zinc-blende ZnS [F-43m], Al on Zn's site next to interstitial H, charge 0, atom: S with 1 Al at 2.32 Å and 3 Zn at 2.34 to 2.37 Å, 2.3 Å from the defect by DFT (r2SCAN) -> ground-state Bader charge of S -1.14 e, Bader charge difference Δq of S (defective minus pristine crystal) -0.20 e